## Sr2La2Fe4O11 (P4/mmm)
r²SCAN results
density: 5.92 g/cm³
energy above competing phases: 34 meV/atom
cohesive energy: 5.79 eV/atom